With HISS, we obtain for fluorine substituting for oxygen in amorphous InGaZnO$_{4}$ (fourfold O site in the pristine host, with Ga at 1.89 Å, Zn at 2.07 and 2.15 Å, and In at 2.13 Å) (remark: a learned potential made the glass; not checked against measurements; one site in one model; includes a lasting rearrangement of the glass) an E$_{c}$ − ε(+/-) of -0.25 eV.